amorphous SiO2 with 4.1 OH per nm², band of the O-H stretch of OH bonded to Si (2 modes per cell) at the reacting site before the step O-H* + SiMe3Cl → O-SiMe2Cl* + CH4, 1.5 nm² cell / r2SCAN+rVV10 (remark: such values missed their lab check in r2SCAN+rVV10; one small patch, and a learned potential made the glass) / lowest harmonic normal-mode frequency within the band: 3831 cm-1 / highest harmonic normal-mode frequency within the band: 3861 cm-1 / harmonic vibrational frequency for an electric field normal to the surface: 3859 cm-1 / harmonic IR band position for light polarized parallel to the surface: 3835 cm-1
β-Si3N4(0001) surface terminated with 6.0 NH2 and 6.0 NH per nm², band of the scissor of NH2 bonded to Si (3 modes per cell) at the reacting site after the step N-H* + SiMe3(NMe2) → N-SiMe2(NMe2)* + CH4, cell area 1.5 nm² / r2SCAN+rVV10 (remark: such values missed their lab check in r2SCAN+rVV10; the product may have lower forms) / lowest harmonic normal-mode frequency within the band: 1525 cm-1 / highest harmonic normal-mode frequency within the band: 1536 cm-1
dimerized Si(100) slab (2×1 reconstruction, one terminal H per dimer atom), band of the bend of SiH bonded to three Si (2 modes per cell) at the reacting site before the step Si-H* + Si(nPr)(OMe)3 → Si-Si(nPr)(OMe)2* + MeOH, cell area 1.2 nm² / r2SCAN+rVV10 / lowest harmonic normal-mode frequency within the band: 613 cm-1 / highest harmonic normal-mode frequency within the band: 621 cm-1
hydroxylated α-Al2O3(0001), with 15.3 bridging OH per nm², band of the antisymmetric deformation of CH3 bonded to Si (6 modes per cell) at the reacting site after the step O-H* + SiMe3Cl → O-SiMe3* + HCl, 1.4 nm² cell / r2SCAN+rVV10 (remark: such values missed their lab check in r2SCAN+rVV10; the product may have lower forms) / lowest harmonic normal-mode frequency within the band: 1436 cm-1 / highest harmonic normal-mode frequency within the band: 1487 cm-1